Computed values

Task: estimate the r2SCAN result for SrGe2O5 (P-1) (at 600 K).
Answer: phonon thermal conductivity (κ<sub>ph</sub>) 2.7 W/(m·K), lattice thermal conductivity κ<sub>pure</sub> of isotopically pure material 2.7 W/(m·K), lattice thermal conductivity including grain-boundary scattering (100 nm grains) 2.4 W/(m·K), lattice thermal diffusivity 0.86 mm²/s, volumetric heat capacity at constant volume 3.17 MJ/(m³ K) and heat-capacity-weighted phonon–phonon linewidth in per cent of frequency 4.6

Q: What does r2SCAN give for Tl<sub>2</sub>SiF<sub>6</sub> (#225)?
A: The c<sub>V</sub>(298 K) is 0.329 J g⁻¹ K⁻¹.

Task: estimate the r2SCAN result for SrPd<sub>4</sub>O<sub>8</sub> (#166) (at 300 K).
Answer: cubic anharmonic force as a percentage of the harmonic force at classical thermal displacements 16, 100 × τ<sub>4ph</sub>⁻¹/τ<sub>total</sub>⁻¹ for heat-carrying modes 4 and percentage of κ<sub>lat</sub> carried by phonon coherences 4

Q: What does r2SCAN give for Ag<sub>2</sub>GeO<sub>3</sub> (#36)?
A: The energy difference ΔE (non-polar reference minus polar structure) is 87.2 meV atom⁻¹.

Q: What does r²SCAN + SOC give for holes in K2B12H12 (Fm-3) (remark: The holes are so heavy that they may hop rather than move in bands, which the calculation assumes)?
A: The Seebeck coefficient at room temperature and a carrier concentration of 1e+18 cm⁻³ is 836 μV K⁻¹, the Seebeck coefficient at room temperature and a carrier concentration of 1e+19 cm⁻³ is 638 μV K⁻¹, the Seebeck coefficient at room temperature and a carrier concentration of 1e+20 cm⁻³ is 440 μV K⁻¹ and the Seebeck coefficient at room temperature and a carrier concentration of 1e+21 cm⁻³ is 246 μV K⁻¹.

Q: What does r2SCAN give for TbBi<sub>2</sub>O<sub>4</sub>Cl (#123) (at 600 K)?
A: The phonon thermal conductivity (κ<sub>ph</sub>) is 3.3 W/(m·K), the lattice thermal conductivity κ<sub>pure</sub> of isotopically pure material is 3.3 W/(m·K), the lattice thermal conductivity including grain-boundary scattering (100 nm grains) is 2.8 W/(m·K), the lattice thermal diffusivity is 1.4 mm²/s, the volumetric heat capacity at constant volume is 2.36 MJ/(m³ K) and the heat-capacity-weighted phonon–phonon linewidth in per cent of frequency is 6.4.

Q: What does HSE06 give for SrLu<sub>2</sub>O<sub>4</sub> (#63)?
A: The ion-clamped dielectric constant is 3.71, the refractive index n is 1.93, the birefringence is 0.071, the normal-incidence reflectivity from ε<sub>∞</sub> is 0.100 and the α<sub>el</sub> is 11.2 Å³ per formula unit.

Q: What does r2SCAN give for Be<sub>2</sub>SnSiP<sub>4</sub> (#82)?
A: The VBM shift per unit temperature at room temperature excluding lattice expansion is 0.12 meV/K, the ZPR_v at fixed lattice constants is 39 meV and the electron–phonon renormalisation of the valence band maximum at room temperature with fixed lattice parameters is 59 meV.